Task: estimate the r²SCAN result for Al₂Mg₂BaN₄ [Cm, No. 8].
Answer: zz component of the Ba electric-field-gradient tensor in its principal axis system 5.23 ×10²¹ V/m², barium electric field gradient (EFG) asymmetry parameter 0.46, magnitude of e²qQ/h at the Ba site 29.8 MHz and frequency of the uppermost Ba NQR line 15.4 MHz